1. TiB2 (P6/mmm), vacancy-mediated migration of Pt, substitutional on the Ti site, paired with V_Ti: optB86b-vdW on r2SCAN geometries (remark: not checked against measurements; activation energies built on it missed their lab check) migration energy in the (001) plane 5.26 eV, upper limit on the migration energy for diffusion in all three dimensions 8.82 eV, E_saddle,max (solute hops) − E_min (solute–vacancy pair) 2.28 eV
2. rutile GeO2 (P42/mnm), Pd on Ge's site, in its lowest form at each charge: DFT-HSE06 (remark: the supercell may bias an open shell's anisotropy; not checked against measurements) formation enthalpy change ΔHf of the defect (q = -1, EF = E_VBM) at -1.5% hydrostatic volumetric strain 214 meV, formation enthalpy change ΔHf of the defect (q = -1, EF = E_VBM) at +1.5% hydrostatic volumetric strain -205 meV, formation energy at -2% (001) biaxial strain relative to the unstrained crystal, charge state -1, Fermi level at the valence band maximum 439 meV, formation energy at +2% (001) biaxial strain relative to the unstrained crystal, charge state -1, Fermi level at the valence band maximum -342 meV, strain-induced shift in formation energy for charge state q = -1 with EF at the valence band maximum, uniaxial stress along [100], ε = -1% 58 meV, strain-induced shift in formation energy for charge state q = -1 with EF at the valence band maximum, uniaxial stress along [100], ε = +1% -51 meV